Simulation summary

Q: What does rev-vdW-DF2 give for an ordered monolayer of the thiol C4H10S (R-SH → RS* + ½ H2, R = butyl) on pristine Co(0001) (molecular coverage 4.76 nm⁻², 1 per periodic cell) (remark: not checked against measurements; uncertain by about 0.2 μB)?
A: The change in slab spin moment due to the molecular overlayer (ferromagnetic state) is -0.6 μB per molecule.